Simulation summary

- AgFeF5 (space group C2/c, #15): r2SCAN+U ΔE to next VB (same spin) 0.37 eV
- Ru5ZnSi4 (space group P4/mmm, #123): DFT (r2SCAN) EFG Vzz (Zn) 1.46 ×10²¹ V/m², (Vxx − Vyy)/Vzz at the Zn site 0.00, Zn quadrupolar coupling constant CQ (absolute value) 4.32 MHz, highest ν_NQR(Zn) 1.30 MHz
- Ca2CuAuSb2 (space group Pm): DFT (r2SCAN) calculated Eg^SOC 0.00 eV
- Hg3In2Se5S (space group R3, #146): r2SCAN+rVV10 mean atoms-in-molecules (AIM) basin volume for Hg 25.8 Å^3, mean atoms-in-molecules (AIM) basin volume for In 21.1 Å^3, mean atoms-in-molecules (AIM) basin volume for Se 32.2 Å^3, mean atoms-in-molecules (AIM) basin volume for S 27.9 Å^3
- Zr6PtSn2 (space group P-62m, #189): DFT (r2SCAN) average Zr Bader charge 1.04 e, average Pt Bader charge -2.66 e, average Sn Bader charge -1.80 e
- Ba2PdCuSn4 (space group Amm2): DFT (r2SCAN) minimum copper–tin bond distance d_min 2.65 Å, minimum palladium–tin bond distance d_min 2.71 Å, minimum barium–tin bond distance d_min 3.58 Å
- CaTaAs2 (space group R-3m, #166): DFT (r2SCAN) heat of formation -0.89 eV per atom
- ScTiB4 (space group P6/mmm, #191): DFT (r2SCAN) mean atoms-in-molecules (AIM) basin volume for Sc 9.4 Å^3, mean atoms-in-molecules (AIM) basin volume for Ti 8.4 Å^3, mean atoms-in-molecules (AIM) basin volume for B 9.4 Å^3
- VNi4Zn3 (space group P4/mmm, #123): DFT (r2SCAN) elastic constant C11 295 GPa, elastic constant C12 92.5 GPa, elastic constant C13 160 GPa, elastic constant C33 227 GPa, elastic constant C44 122 GPa, elastic constant C66 54.0 GPa
- AgBi2CuSe4 (space group Pmn21, #31): r2SCAN+rVV10 shifted to the HSE06 gap real part of the refractive index for E ∥ a at 589 nm 3.83, refractive index nb at 589 nm 4.19, index of refraction along c at a wavelength of 589 nm 4.23
- RaSr2Se3 (space group P-3m1, #164): r2SCAN+rVV10 hole effective mass in the ab plane 0.91 m_e, c-axis hole mass mh,c 0.86 m_e
- Y8CoGa2 (space group C2/m, #12): DFT (r2SCAN) maximum sphere-projected spin moment 1.48 μB
- Pr3Pt3Sb4 (space group I-43d, #220): DFT (r2SCAN) plasma energy ħω_p 1.44 eV, rms Fermi velocity ⟨v_F²⟩^(1/2) 1.71 ×10⁵ m/s, electrical resistivity times electron MFP 46.1 ×10⁻¹⁶ Ω m²
- EuAs2O6 (space group P-31m): DFT (r2SCAN) real dielectric function ε1(633 nm) 2.6, ε2 at 633 nm 0.31
- AgTi2S4 (space group Fd-3m, #227): DFT (r2SCAN) μ0M 0.078 T, electron spin polarisation at εF 72 %
- K3MnIn3Br8 (space group R-3m, #166): r2SCAN+U+rVV10 effective density of states in the valence band at 300 K 2.7e+20 per cm³, ΔE to next VB (same spin) 0.00 eV, energy offset to the valence-band maximum of the other spin channel 0.01 eV
- Ca2Pd6Te (space group C2/m, #12): DFT (r2SCAN) cell volume per atom 19.2 Å³ per atom
- LaAg3(CN)6·3H2O (space group P63/mcm, #193): r2SCAN+rVV10 average Ag Bader charge 0.46 e, average La Bader charge 2.35 e, average C Bader charge 0.86 e, average O Bader charge -1.25 e, average N Bader charge -1.49 e, average H Bader charge 0.63 e
- Sr2Ir4Ga3Ge (space group P-4m2, #115): DFT (r2SCAN) L* (CIELAB colour) 81, a* value -1, CIELAB yellow-blue coordinate b* 3, colour coordinate C* (CIELAB) 3
- Y3NiAl2 (space group Pnma, #62): DFT (r2SCAN) plasma energy ħω_p 2.03 eV, rms Fermi velocity ⟨v_F²⟩^(1/2) 2.30 ×10⁵ m/s, electrical resistivity times electron MFP 29.1 ×10⁻¹⁶ Ω m², minimum plasma energy ħω_p 1.51 eV, maximum Drude plasma frequency 2.52 eV, resistivity scaling figure of merit ρλ for the best axis 20.0 ×10⁻¹⁶ Ω m²
- La4Ir6O19 (space group I23): DFT (r2SCAN) cell volume per atom 12.8 Å³ per atom
- Hf2MoCo (space group Fm-3m, #225): DFT (r2SCAN) density of states at the Fermi level with spin-orbit coupling 0.71 per eV per atom
- La3BiSe2 (space group P-3m1, #164): hybrid DFT (HSE06) calculated Eg^SOC 0.00 eV
- ordered Rb1.5K0.5O (space group C2/m, #12): r2SCAN+rVV10 shifted to the HSE06 gap long-wavelength index of refraction 1.77, electronic dielectric constant 3.13, optical constant n at 589 nm 1.84, long-wavelength birefringence 0.008, Δn at 589 nm 0.010, constringence 14